With r²SCAN, we obtain for N migration by the interstitial mechanism in C [Fd-3m] (path: the lowest for long-range travel, charge 0) (remark: this method missed its lab check) a minimum eigenvalue of ΔPij = Pij(saddle) − ⟨Pij(ground state)⟩, averaged over orientations, P being the elastic dipole tensor (positive for expansion) of -17.8 eV, an intermediate principal component of the activation elastic dipole, saddle point minus orientation-averaged ground state (positive if it expands the crystal) of -11.0 eV and a largest eigenvalue of ΔPij = Pij(saddle) − ⟨Pij(ground state)⟩ averaged over orientations (positive for lattice expansion) of 29.5 eV.
Calculations on Nb on the Si site (Nb_Si) in α-quartz silica [P3221] (in its lowest form at each charge) with DD-r2SCAN (remark: the supercell may bias an open shell's anisotropy; not checked against measurements) yield a lowest principal value of the force dipole tensor at defect charge q = -1, Fermi level at the top of the valence band (positive when it dilates the crystal) of 0.6 eV, a P2 (principal elastic dipole components ordered P1 ≤ P2 ≤ P3, positive = expansive), q = -1, EF = E_VBM of 4.8 eV and a maximum principal elastic dipole, charge -1, EF − E_VBM = 0 (positive for expansion) of 9.8 eV.
With r²SCAN, we obtain for a Ga atom (bonded to 5 O; 3.75 Å from the defect) at interstitial H (charge -1; as a hydroxyl; nearest metals Ga at 2.2 Å, In at 2.5 Å, Zn at 2.6 Å, Ga at 2.7 Å and Ga at 2.8 Å) in a-InGaZnO4 (cooling rate 3 K/ps) (remark: not checked against measurements; a learned potential made the glass; it may ionize in a larger cell; metals trap two of the electrons, and in HSE06 such forms are almost never as stable as charge +1; includes a lasting rearrangement of the glass; without the cell's charged background, about 0.2 eV higher per unit of positive charge; with the core hole its sign may differ) an initial-state ΔBE(Ga 1s) vs. the Ga mean in the defect-free film of -0.02 eV and a ΔEB(Ga 1s, initial state) with respect to the same site in the defect-free cell of 0.10 eV.
With scalar-relativistic MP2, we obtain for the Be + Tl system (two neutral atoms in free space) (lowest electronic state found, relative to the separate atoms) (remark: not checked against measurements; lacks spin-orbit coupling, which matters here) an energy relative to the separated atoms at R = 1.3 Å of 14.89 eV, an energy relative to the separated atoms at R = 1.4 Å of 10.05 eV, an energy relative to the separated atoms at R = 1.5 Å of 6.774 eV, an energy relative to the separated atoms at R = 1.6 Å of 4.554 eV, an energy relative to the separated atoms at R = 1.8 Å of 2.087 eV and an energy relative to the separated atoms at R = 2 Å of 0.502 eV.
Calculations on an isolated pair of neutral Al and Au atoms (lowest electronic state found, spin-unrestricted) with scalar-relativistic r2SCAN yield a ⟨S**2⟩ at r = 2 Å of 0.00.
With r2SCAN+rVV10, we obtain for a W atom (bonded to 6 F, and to Mo of the surface) of intact adsorbed WF6 on pristine Mo(110) (coverage 0.89 per nm²) (remark: partly dissociated, with a bond stretched by over 18%; at best metastable, as a reacted form is lower) a shortest W–F bond length of 1.90 Å, a max. W-F bond distance of 2.25 Å, a bond length between adsorbate W and surface Mo of 2.49 Å and a perpendicular height above the outermost heavy atom of the adsorbate-free substrate of 2.1 Å.
Calculations on a free-standing (100) film of 6 cation layers cut from polar orthorhombic (Pca21) ZrO2 (polar axis c, bare) with HSE06 on r2SCAN+rVV10 geometries (remark: not checked against measurements; the k-mesh can miss a band edge) yield an average bulk-based EA of the two surfaces of 3.03 eV.
Calculations on hexagonal close-packed strontium with r2SCAN + Boltzmann transport with electron-phonon scattering (remark: this method missed its lab check on Hall coefficients for a constant mean free path) yield an ordinary low-field Hall coefficient RH for B ∥ a at 295 K (negative for electrons) of 2.63 ×10⁻¹⁰ m³/C, an ordinary weak-field Hall coefficient at 295 K with the field along the c axis (negative for electron-like carriers) of 3.60 ×10⁻¹⁰ m³/C, an ordinary ⟨RH⟩ (295 K, B → 0, orientation average) of 2.95 ×10⁻¹⁰ m³/C and a phonon-limited μH at 295 K (from directional averages) of 26 cm²/Vs.
Calculations on a stack of MoSe2, WSe2 and WSe2 (bottom to top) in AbA CaC AbA stacking (sites lettered from the bottom, anions in capitals, strained to a common lattice) with r2SCAN+rVV10 (remark: not checked against measurements) yield a lattice constant of 3.303 Å, an equibiaxial strain in the MoSe2 layer of 0.02 %, an equibiaxial strain in the WSe2 layer of -0.01 %, an interlayer binding energy per interface of 21.60 meV/Å², a potential step (top vacuum minus bottom vacuum) of 36.1 mV and an out-of-plane 2D polarization (positive upward) of 0.320 pC/m.
Calculations on the Al interstitial (Al_i) in bixbyite indium oxide [Ia-3] (charge +3, no free-carrier scattering) with PBEsol (partly with r2SCAN force constants) + T-matrix and Boltzmann transport (remark: the same calculation in r2SCAN missed its lab check on dopants that give free carriers; the defect's scattering is probably a little low) yield a defect concentration for a 10% reduction in lattice thermal conductivity at 300 K of 1.4e+19 cm^-3 and a defect concentration for a 50% reduction in lattice thermal conductivity at 300 K of 2.5e+20 cm^-3.
With optB88-vdW//rev-vdW-DF2, we obtain for amidine formation on Ru(10-15) via Me-amd(ad) + HCOOH(ad) → HMe-amd(ad) + HCOO(ad) (HMe-amd: N,N'-dimethylacetamidine, Me-amd: N,N'-dimethylacetamidinate) (remark: not checked against measurements) a ΔEr (each adsorbed species calculated separately) of -0.86 eV.
With r2SCAN+rVV10, we obtain for the reaction O-H* + MoO2Cl2 → O-MoO2Cl* + HCl (first ligand exchange) on hydroxylated m-HfO2(001) with 7.6 bridging OH groups per nm² (1.06 nm² cell) a zero-point energy correction to the activation energy from the adsorbed state of -0.13 eV, a ZPE correction to the transition state energy, referenced to the separated reactants of -0.08 eV, a zero-point vibrational contribution to ΔE_ads in the pre-reaction state of 0.04 eV and a ZPE contribution to the overall reaction energy, with reactants and products both at infinite separation of -0.12 eV.
With r²SCAN, we obtain for an O atom (bonded to 1 Ga and 2 Zn; to 1 In, 1 Ga and 2 Zn without the defect; 3.62 Å from the defect) at an O vacancy holding one H (charge +1; as H on metal; the missing O was bonded to 2 In and 1 Ga; nearest metals In at 2.1 Å, In at 2.4 Å, Zn at 2.6 Å, Ga at 2.7 Å and Zn at 3.1 Å) in amorphous In-Ga-Zn-O (In:Ga:Zn = 2:1:1) (remark: such values missed their lab check; a learned potential made the glass) a ¹⁷O C_Q of -3.86 MHz and an EFG asymmetry parameter η of 0.36.
With optB88-vdW//r2SCAN+rVV10, we obtain for the reaction O-H* + Ru(EtCp)2 → O-Ru(EtCp)* + EtCpH (Ru(EtCp)2 = bis(ethylcyclopentadienyl)ruthenium) at a full inhibitor layer of (dimethylamino)trimethylsilane (bound by SiMe3(NMe2) + H* → SiC3H9* + C2H7N; 2.0 per nm²) on β-Si3N4(0001) slab carrying 6.0 OH and 6.0 NH surface groups per nm² (1.50 nm² cell) (remark: not checked against measurements; the slab has a lower form) a reaction energy from the separated reactants to the adsorbed products of 2.14 eV and an overall energy change of reaction from isolated reactants to isolated products of 2.32 eV.
Calculations on an In atom (bonded to 6 O; 3.62 Å from the defect) at interstitial H (charge -1; as H on metal; nearest metals In at 1.8 Å, In at 2.0 Å, Ga at 3.2 Å, In at 3.3 Å and Zn at 3.5 Å) in amorphous In-Ga-Zn-O (In:Ga:Zn = 10:1:1) with r²SCAN (remark: not checked against measurements; a learned potential made the glass; usually not the lowest form at this charge; without the cell's charged background, about 0.2 eV higher per unit of positive charge; with the core hole its sign may differ) yield an initial-state ΔBE(In 1s) vs. the In mean in the defect-free film of -0.16 eV and a ΔEB(In 1s, initial state) with respect to the same site in the defect-free cell of 0.02 eV.
Calculations on Ti(NH2)Br4(ads) → TiBr4(ads) + NH2(ads) on mixed-terminated (N/Ti) TiN(100) with r2SCAN+rVV10//rev-vdW-DF2 (remark: the same calculation in rev-vdW-DF2 missed its lab check) yield an Ea from the adsorbed reactant of 1.20 eV.